Simulation summary

AlGeTe3, two-dimensional crystal by LDA → calculated largest spacing between adjacent energy levels near the Fermi level 1.140 eV, calculated electronic gap between occupied and empty levels 1.140 eV
In2Al3As4Sb (I-4m2), neutral As vacancy (site 1 of 2), 30-atom cell by HSE06 → calculated largest spacing between adjacent energy levels near the Fermi level 0.932 eV, calculated electronic gap between occupied and empty levels 0.000 eV
In7As4Sb3 (R3) by HISS+SOC → calculated largest spacing between adjacent energy levels near the Fermi level 0.482 eV, calculated electronic gap between occupied and empty levels 0.482 eV
Li2HfBr6 (P-31m) by DD-PBE0 → calculated largest spacing between adjacent energy levels near the Fermi level 5.065 eV, calculated electronic gap between occupied and empty levels 5.065 eV
Cd2Zn3S5 (Cm), Cd-site Al (Al(Cd)) (site 2 of 2), 1 in 6 by HSE06 → calculated largest spacing between adjacent energy levels near the Fermi level 2.583 eV, calculated electronic gap between occupied and empty levels 0.000 eV
KLaO2 (P6_3/mmc) by r2SCAN → calculated largest spacing between adjacent energy levels near the Fermi level 4.248 eV, calculated electronic gap between occupied and empty levels 4.248 eV
Ba2LaTaO6 (C2/m), Rb substituting for Ba, 25% Rb by HSE06 → calculated largest spacing between adjacent energy levels near the Fermi level 3.857 eV, calculated electronic gap between occupied and empty levels 1.178 eV, M_tot per cell 1 μB, largest atomic spin magnetic moment 0.704 μB
Cs3IrF6 (C2/m), neutral Cs vacancy (9-fold site), 30-atom cell by HSE03 → calculated largest spacing between adjacent energy levels near the Fermi level 3.319 eV, calculated electronic gap between occupied and empty levels 0.000 eV
In2GaAl3As6 (P1), Ga-site Tl (Tl(Ga)), 1 in 4 by HSE06 → calculated largest spacing between adjacent energy levels near the Fermi level 1.369 eV, calculated electronic gap between occupied and empty levels 1.369 eV
Hg4SSe3 (Pmm2), neutral Hg vacancy defect (Vac(Hg)) (next to 1 S and 3 Se), 32-atom cell by HSE06 → calculated largest spacing between adjacent energy levels near the Fermi level 0.276 eV, calculated electronic gap between occupied and empty levels 0.000 eV
CdZnTe2 (R3m), neutral Te vacancy defect (Vac(Te)) (site 5 of 8), 48-atom cell by PBEsol+D3(BJ) → calculated largest spacing between adjacent energy levels near the Fermi level 0.781 eV, calculated electronic gap between occupied and empty levels 0.781 eV
Rb2MnCl5Br (I4mm), neutral Cl-on-Br antisite, 36-atom cell by HSE06 → calculated largest spacing between adjacent energy levels near the Fermi level 1.615 eV, calculated electronic gap between occupied and empty levels 1.615 eV, M_tot per cell 12 μB, largest atomic spin magnetic moment 3.365 μB
CsRbTeF6 (P3), neutral interstitial Li atom (Li(i)), 27-atom cell by AM05 → calculated largest spacing between adjacent energy levels near the Fermi level 2.514 eV, calculated electronic gap between occupied and empty levels 0.654 eV
Cd3ZnSe2Te2 (Pmm2) by DD-RSH-CAM → calculated largest spacing between adjacent energy levels near the Fermi level 1.632 eV, calculated electronic gap between occupied and empty levels 1.632 eV
Mg4CdZn3O8 (Pm), neutral Zn vacancy (site 3 of 3), 32-atom cell by HSE06 → calculated largest spacing between adjacent energy levels near the Fermi level 1.412 eV, calculated electronic gap between occupied and empty levels 1.061 eV, M_tot per cell 2 μB, largest atomic spin magnetic moment 0.558 μB
WMo3Se8 (P-6m2) by DD-RSH-CAM → calculated largest spacing between adjacent energy levels near the Fermi level 1.338 eV, calculated electronic gap between occupied and empty levels 1.338 eV